Simulation summary

* gaseous Ni(CO)3, name: tricarbonylnickel: r2SCAN-D4//ωB97X-D3(BJ) (remark: not checked against measurements; the double hybrid and the other functionals disagree) vertical ionization potential 8.94 eV